DFT results

When acid hydrolysis of the Si–O bond in the SiO2 cluster model Si(OH)3-OSiH3 by aqueous H3O⁺ (no further explicit waters, etchant at 1 mol/L, associative path) is calculated with PBE0-D3(BJ)/SMD//B3LYP-D4 (remark: this method missed its lab check; with so few waters the separated reactants lie too high, so the etchant seems too reactive), the overall free-energy barrier ΔG‡ (25 °C, largest climb from the reactants or any earlier minimum) is 81.4 kJ/mol and the log₁₀(k_TST/s⁻¹) per bond (25 °C, [etchant] = 1 M) is -1.5.

When the acid hydrolysis of the Si–Cl bond in SiH(SiH3)2–Cl (a cluster model of halogen-etched silicon) by H3O⁺ in aqueous solution (adduct-free direct pathway, 1 M etchant, 3 added explicit waters) is calculated with ωB97M-V/SMD//B3LYP-D4 (remark: this method missed its lab check; probably too high, as the hydronium must stay beside the bond), the overall free-energy barrier ΔG‡ (25 °C, largest climb from the reactants or any earlier minimum) is 99.3 kJ/mol, the log₁₀(k_TST/s⁻¹) per bond (25 °C, [etchant] = 1 M) is -4.6 and the log10 of the bimolecular Eyring rate constant per bond (L mol⁻¹ s⁻¹, 25 °C, dilute limit) is -4.6.

We ran ωB97M-V/C-PCM//B3LYP-D4 on the cleavage of the Sc–O bond by aqueous HF2⁻ in the Sc(OH)F(H2O)-OSc(OH)2(H2O) cluster model of Sc2O3 (1 M etchant, 3 extra explicit solvent waters, competing path to the lowest found, bond from metal to incoming group forms first) (remark: this method missed its lab check; the metal has fewer neighbors than in many solids, so may react far more easily than its film; the metal may hold too few waters; ωB97M-V's barriers on metals are below measured ones; forms with a further bridge, which can be much lower, were left out) and found that its overall free-energy barrier ΔG‡ (25 °C, largest climb from the reactants or any earlier minimum) is 70.7 kJ/mol.

We ran LC-ωPBE-D3(BJ)/SMD//B3LYP-D4 on F⁻-mediated splitting of Sn(OH)3-OSn(OH)3 (SnO2 model cluster) at its Sn–O bond under aqueous conditions (1 M etchant, 3 extra explicit solvent waters, competing path to the lowest found, bond from metal to incoming group forms first) (remark: this method missed its lab check; the metal has fewer neighbors than in many solids, so may react far more easily than its film; the metal may hold too few waters; ωB97M-V's barriers on metals are below measured ones; forms with a further bridge, which can be much lower, were left out) and found that its overall free-energy barrier ΔG‡ (25 °C, largest climb from the reactants or any earlier minimum) is 49.7 kJ/mol.

We ran ωB97M-V/SMD//B3LYP-D4 on the aqueous cleavage of the Si-Si bond of SiH(OSiH3)(SiH3)-SiH3 (a cluster model of silicon's native oxide) by F⁻ (3 further explicit waters, etchant at 1 mol/L, associative path) (remark: this method missed its lab check; B3LYP-D4 and ωB97M-V disagree, so the saddle may be misplaced) and found that its overall free-energy barrier ΔG‡ (25 °C, largest climb from the reactants or any earlier minimum) is 63.6 kJ/mol, its log₁₀(k_TST/s⁻¹) per bond (25 °C, [etchant] = 1 M) is 1.6 and its log10 of the bimolecular Eyring rate constant per bond (L mol⁻¹ s⁻¹, 25 °C, dilute limit) is 1.6.

When Ga–O bond cleavage in Ga(OH)2(H2O)-OGa(OH)2(H2O) (Ga2O3 cluster model) by acetic acid in aqueous solution (3 additional explicit waters, etchant concentration 1 mol/L, via initial coordination of the entering group to the metal) is calculated with ωB97M-V/SMD//B3LYP-D4 (remark: this method missed its lab check; the metal has fewer neighbors than in many solids, so may react far more easily than its film; the metal may hold too few waters; ωB97M-V's barriers on metals are below measured ones; forms with a further bridge, which can be much lower, were left out), the overall free-energy barrier ΔG‡ (25 °C, largest climb from the reactants or any earlier minimum) is 45.4 kJ/mol and the log₁₀(k_TST/s⁻¹) per bond (25 °C, [etchant] = 1 M) is 4.8.

We ran ωB97M-V/C-PCM//B3LYP-D4 on the aqueous cleavage of the Ge-S bond of Ge(OH)3-SGeH3 (a cluster model of sulfur-passivated germanium) by acid hydrolysis with H3O⁺ (3 extra explicit H2O, [etchant] = 1 M, associative alternative to the lowest pathway found) (remark: this method missed its lab check; probably too high, as the hydronium must stay beside the bond) and found that its overall free-energy barrier ΔG‡ (25 °C, largest climb from the reactants or any earlier minimum) is 102.7 kJ/mol.

We ran PBE0-D3(BJ)/SMD//B3LYP-D4 on the Si(NHSiH3)2(OH)-NHSiH3 + H2O reaction in aqueous solution (Si–N cleavage, silicon nitride cluster model) (+3 explicit H2O, pure H2O, associative, not the lowest path found) (remark: this method missed its lab check; ωB97M-V's Si-N barriers are far below those from measured etch rates) and found that its overall free-energy barrier ΔG‡ (25 °C, largest climb from the reactants or any earlier minimum) is 103.3 kJ/mol.

When the cleavage of the Si–Ge bond by aqueous NH2O⁻ in the Si(GeH3)(OH)2-GeH3 cluster model of SiGe (3 added explicit waters, c(etchant) = 1 mol/L, along the associative path) is calculated with PBE0-D3(BJ)/SMD//B3LYP-D4 (remark: this method missed its lab check; ωB97M-V's barriers for Ge and SiGe are far above those from measured etch rates), the overall free-energy barrier ΔG‡ (25 °C, largest climb from the reactants or any earlier minimum) is 44.7 kJ/mol and the log₁₀(k_TST/s⁻¹) per bond (25 °C, [etchant] = 1 M) is 5.0.

When the aqueous cleavage of the Ta-O bond of TaO(OH)2-OTaO(OH)2 (a cluster model of Ta2O5) by two HF (3 further explicit waters, etchant at 1 mol/L, its parts already together, a path on which the metal first binds the new group) is calculated with PBE0-D3(BJ)/SMD//B3LYP-D4 (remark: this method missed its lab check; the metal has fewer neighbors than in many solids, so may react far more easily than its film; the metal may hold too few waters; ωB97M-V's barriers on metals are below measured ones; forms with a further bridge, which can be much lower, were left out), the overall free-energy barrier ΔG‡ (25 °C, largest climb from the reactants or any earlier minimum) is 68.1 kJ/mol and the log10 of the Eyring rate constant per bond (s⁻¹) at 25 °C and 1 M preassociated etchant is 0.9.

We ran DLPNO-CCSD(T)/CBS//B3LYP-D4 plus ωB97M-V/SMD solvation on the aqueous cleavage of the Si-N bond of Si(NH2)2-NH in the ring Si(NH2)2NH(SiH2NH) (a cluster model of silicon nitride) by F⁻ (3 added explicit waters, c(etchant) = 1 mol/L, along the associative path) (remark: this method missed its lab check; ωB97M-V's Si-N barriers are far below those from measured etch rates) and found that its overall free-energy barrier ΔG‡ (25 °C, largest climb from the reactants or any earlier minimum) is 61.9 kJ/mol and its log₁₀(k_TST/s⁻¹) per bond (25 °C, [etchant] = 1 M) is 1.9.

We ran PBE0-D3(BJ)/SMD//B3LYP-D4 on the wet-etch reaction in which aqueous OH⁻ breaks the Si-Si bond of silicon modeled as a SiF3-SiH3 cluster (3 extra explicit H2O, [etchant] = 1 M, associative alternative to the lowest pathway found) (remark: this method missed its lab check; rough, as a constrained structure stands in for a saddle) and found that its overall free-energy barrier ΔG‡ (25 °C, largest climb from the reactants or any earlier minimum) is 76.7 kJ/mol.

We ran ωB97M-V/SMD//B3LYP-D4 on the aqueous-phase scission of the Si-O linkage by HF2⁻ in the Si(CH3)(OH)2-OSi(OH)3 cluster representing an organosilicate low-κ dielectric (3 extra explicit H2O, [etchant] = 1 M, associative alternative to the lowest pathway found) (remark: this method missed its lab check) and found that its overall free-energy barrier ΔG‡ (25 °C, largest climb from the reactants or any earlier minimum) is 53.6 kJ/mol.

We ran LC-ωPBE-D3(BJ)/SMD//B3LYP-D4 on HF-mediated Si–N bond cleavage in the Si(OH)3-NH2 cluster model of SiN_x in water (3 added explicit waters, c(etchant) = 1 mol/L, along the associative path) (remark: this method missed its lab check; ωB97M-V's Si-N barriers are far below those from measured etch rates) and found that its overall free-energy barrier ΔG‡ (25 °C, largest climb from the reactants or any earlier minimum) is 23.4 kJ/mol and its log₁₀(k_TST/s⁻¹) per bond (25 °C, [etchant] = 1 M) is 8.7.

When the aqueous cleavage of the Si-N bond of Si(NHSiH3)(NH2)2-NHSiH3 (a cluster model of silicon nitride) by HF (3 further explicit waters, etchant at 1 mol/L, associative path) is calculated with r2SCAN-D4/SMD//B3LYP-D4 (remark: this method missed its lab check; probably overstates the barrier, as another protonated group would leave first; ωB97M-V's Si-N barriers are far below those from measured etch rates), the overall free-energy barrier ΔG‡ (25 °C, largest climb from the reactants or any earlier minimum) is 56.1 kJ/mol and the log₁₀(k_TST/s⁻¹) per bond (25 °C, [etchant] = 1 M) is 3.0.

When W–O bond cleavage in WO2(OH)-OWO2OH (WO3 cluster model) by acetic acid in aqueous solution (1 M etchant, 3 extra explicit solvent waters, competing path to the lowest found, bond from metal to incoming group forms first) is calculated with LC-ωPBE-D3(BJ)/SMD//B3LYP-D4 (remark: this method missed its lab check; the metal has fewer neighbors than in many solids, so may react far more easily than its film; the metal may hold too few waters; ωB97M-V's barriers on metals are below measured ones; forms with a further bridge, which can be much lower, were left out), the overall free-energy barrier ΔG‡ (25 °C, largest climb from the reactants or any earlier minimum) is 52.1 kJ/mol.

When the aqueous cleavage of the Si-N bond of SiH-NH at a corner of the cage Si4(NH)6, whose other corners bear H (a cluster model of silicon nitride) by HF with H3O⁺ (3 further explicit waters, etchant at 1 mol/L, its parts already together, associative path) is calculated with ωB97M-V/C-PCM//B3LYP-D4 (remark: this method missed its lab check; in ωB97M-V/SMD the path only runs downhill; ωB97M-V's Si-N barriers are far below those from measured etch rates), the overall free-energy barrier ΔG‡ (25 °C, largest climb from the reactants or any earlier minimum) is 0.0 kJ/mol and the log10 of the Eyring rate constant per bond (s⁻¹) at 25 °C and 1 M preassociated etchant is 12.8.

We ran PBE0-D3(BJ)/SMD//B3LYP-D4 on F⁻-mediated splitting of Ga(OH)2(H2O)-OGa(OH)2(H2O) (Ga2O3 model cluster) at its Ga–O bond under aqueous conditions (3 additional explicit waters, etchant concentration 1 mol/L, via initial coordination of the entering group to the metal) (remark: this method missed its lab check; the metal has fewer neighbors than in many solids, so may react far more easily than its film; the metal may hold too few waters; ωB97M-V's barriers on metals are below measured ones; forms with a further bridge, which can be much lower, were left out) and found that its overall free-energy barrier ΔG‡ (25 °C, largest climb from the reactants or any earlier minimum) is 34.7 kJ/mol and its log₁₀(k_TST/s⁻¹) per bond (25 °C, [etchant] = 1 M) is 6.7.

When HF2⁻-mediated Hf–O bond breaking with NH4⁺ participation in the HfO2 model compound Hf(OH)3-OHf(OH)3 in water (etchant conc. 1 M, its parts pre-associated, 3 added explicit waters, alternate to the lowest path located, metal takes up the entering group first) is calculated with LC-ωPBE-D3(BJ)/SMD//B3LYP-D4 (remark: this method missed its lab check; the metal has fewer neighbors than in many solids, so may react far more easily than its film; the metal may hold too few waters; ωB97M-V's barriers on metals are below measured ones; forms with a further bridge, which can be much lower, were left out), the overall free-energy barrier ΔG‡ (25 °C, largest climb from the reactants or any earlier minimum) is 90.3 kJ/mol.

We ran r2SCAN-D4/SMD//B3LYP-D4 on H3PO4-mediated Si–O bond scission in the SiO2 model cluster Si(OSiH3)3-OSiH3 in water (3 extra explicit H2O, [etchant] = 1 M, associative alternative to the lowest pathway found) (remark: this method missed its lab check) and found that its overall free-energy barrier ΔG‡ (25 °C, largest climb from the reactants or any earlier minimum) is 74.6 kJ/mol.

When aqueous Ge–Ge bond scission in the Ge model cluster Ge(GeH3)2(OH)–GeH3 by HF (microsolvated by 3 extra waters, 1 mol/L etchant, direct reaction without forming an adduct, not the most favorable path found) is calculated with PBE0-D3(BJ)/SMD//B3LYP-D4 (remark: this method missed its lab check; rough, as a constrained structure stands in for a saddle; ωB97M-V's barriers for Ge and SiGe are far above those from measured etch rates), the overall free-energy barrier ΔG‡ (25 °C, largest climb from the reactants or any earlier minimum) is 139.5 kJ/mol.

We ran LC-ωPBE-D3(BJ)/SMD//B3LYP-D4 on Si–O bond cleavage in Si(OSiH3)2F-OSiH3 (a cluster model of SiO2) by H2O2 in aqueous solution with the reagent's O–O bond left intact (3 added explicit waters, c(etchant) = 1 mol/L, along the associative path) (remark: this method missed its lab check) and found that its overall free-energy barrier ΔG‡ (25 °C, largest climb from the reactants or any earlier minimum) is 86.6 kJ/mol and its log₁₀(k_TST/s⁻¹) per bond (25 °C, [etchant] = 1 M) is -2.4.

When Si–Si bond cleavage by aqueous HF2⁻ at the (100)-like SiHF-Si edge site of the H-terminated Si10 cage cluster (3 added explicit waters, c(etchant) = 1 mol/L, along the associative path) is calculated with ωB97M-V/SMD//B3LYP-D4 (remark: this method missed its lab check; B3LYP-D4 and ωB97M-V disagree, so the saddle may be misplaced), the overall free-energy barrier ΔG‡ (25 °C, largest climb from the reactants or any earlier minimum) is 60.1 kJ/mol, the log₁₀(k_TST/s⁻¹) per bond (25 °C, [etchant] = 1 M) is 2.3 and the log10 of the bimolecular Eyring rate constant per bond (L mol⁻¹ s⁻¹, 25 °C, dilute limit) is 2.3.

We ran ωB97M-V/SMD//B3LYP-D4 on the aqueous cleavage of the Si-O bond of Si(OH)F2-OSiH3 (a cluster model of SiO2) by HCl (3 further explicit waters, etchant at 1 mol/L, its parts already together, an alternative to the lowest path found, associative path) (remark: this method missed its lab check) and found that its overall free-energy barrier ΔG‡ (25 °C, largest climb from the reactants or any earlier minimum) is 82.7 kJ/mol.